Calculated properties

| Formula | Case | Method | Remark | Isotropic hyperfine parameter a(⁶⁹Ga) [MHz] | ⁶⁹Ga anisotropic hyperfine parameter b (A∥ = a + 2b) [MHz] |
|---|---|---|---|---|---|
| gallium nitride | Sr incorporated on the Ga sublattice (SrGa), charge +1, spin 1, about Cs symmetry, nucleus: Ga with 4 N at 1.93 to 1.95 Å, 3.33 Å from the atom with the most spin, mean of 2 alike | HSE06 hybrid DFT | the isotropic part lacks core polarization | -4.64 | 0.28 |